DFT results

tetragonal Al₅TiW₂ (P4/mmm, No. 123) | HSE06 hybrid DFT (remark: doubtful: it includes the strain energy of another functional's geometry) | formation enthalpy: -0.19 eV atom⁻¹
monoclinic As₂Bi₃SbY₆ (C2/m, No. 12) | r2SCAN meta-GGA | formation enthalpy: -1.39 eV atom⁻¹
rhombohedral Co₃Fe₂ (R-3m, No. 166) | RPA@PBEsol (remark: doubtful: it includes the strain energy of another functional's geometry) | formation enthalpy: -0.09 eV atom⁻¹
rhombohedral AsCo₃O₈ (R-3m, No. 166) | r2SCAN meta-GGA | formation enthalpy: -1.16 eV atom⁻¹
cubic BiCoCu (F-43m, No. 216) | GGA-PBEsol | formation enthalpy: 0.63 eV atom⁻¹
LuCu6N8 (Fm-3m) | SevenNet-l3i5 (machine-learned potential) | formation enthalpy: 0.73 eV atom⁻¹
monoclinic STeTi (P2/m, No. 10) | r2SCAN meta-GGA (remark: doubtful: it includes the strain energy of another functional's geometry) | formation enthalpy: -1.16 eV atom⁻¹
rhombohedral F₆MoNi (R-3, No. 148) | r2SCAN meta-GGA | formation enthalpy: -2.54 eV atom⁻¹